DFT results

| crystal | method | molar reaction entropy Δ_rS at T = 298 K and p = 1 bar [J/(mol K)] | zero-point energy correction to the reaction enthalpy [kJ/mol] |
|---|---|---|---|
| reaction of Hf(OH)2I2 with H2O to form Hf(OH)3I and HI in the gas phase | ωB97X-D3(BJ) | 10.7 | -12.0 |
| the gas-phase protolysis WO2ClF + HF → WO2F2 + HCl | ωB97X-D3(BJ) | -3.9 | -4.2 |